{"compound": "(001)-(2×1) surface of Si, clean away from the reaction site", "system": "reaction C2H5* → H* + C2H4(g) (β-hydride elimination; the group's β H atom goes to a surface Si atom that is two bonds from its site) at the two atoms of one dimer (Si-C2H5 and Si-H), 2.36 nm² slab cell", "method": "r2SCAN+rVV10", "TS distance between the H and Si atoms that become bonded [angstrom]": 1.54, "d(C–H) at the TS (bond cleaved) [angstrom]": 2.06, "TS bond length of the shorter of the two Si–C bonds that are cleaved [angstrom]": 2.10, "TS bond length of the longer of the two Si–C bonds that are cleaved [angstrom]": 3.02, "lower bound on the imaginary mode frequency at the first-order saddle point [cm-1]": 393}